Computed values

Calculations on Hg₂AsF (space group P6̄m2) with PET-MAD-S 1.6 (machine-learned potential) yield a lowest optical phonon at the zone centre (negative if imaginary) of -43.71 cm⁻¹.

Calculations on Ta₂NbN₃ (space group P6̄) (-0.75% isotropic strain within the (101̄0) plane) with SevenNet-l3i5 (machine-learned potential) yield a volume of 12 Å³ per atom.

Calculations on FeAu₂Ni (space group P4/mmm) (constrained to the FePt₂Ni lattice) with DFT (PBEsol) yield a density of states within about 0.2 eV of the Fermi level of 1.375 states/eV per atom, a mean Fermi velocity of 1.952 10⁵ m/s, a spin polarisation near the Fermi level of -78.14 % and a largest spin moment on one atom of 2.882 μB.

With DFT (PBEsol), we obtain for SnGe₃ (space group P3m1) (remark: without LO-TO splitting) a highest zone-center phonon of 271 cm⁻¹.

With DFT (PBE), we obtain for PbZnTe₂ (space group I4/mcm) (8 GPa) a volume of 25 Å³ per atom.

With PET-OMat-S (machine-learned potential), we obtain for Sc₃InN₄ (space group R3̄m) (uniaxial strain ε = +3.6% along [11̄00]) a volume of 12 Å³ per atom.

Calculations on CaH₁₂O₆Br₂ (space group P321) (uniaxial strain ε = -1% along [0001]) with DFT (PBEsol) yield a mean transverse strain of 0.193 %.

Calculations on an atomically thin sheet of arsenic (in-plane uniaxial ε = +3%, ⊥ shortest lattice translation, other dimensions kept constant) with DFT (PBEsol) yield an electron affinity of 3.9 eV.